Be6TeO5 [#157]
functional: PBEsol
remark: doubtful: the cell and its end members may not have kept one structure
mixing energy relative to BeO and BeTe in the P63mc structure: 387.8 meV atom⁻¹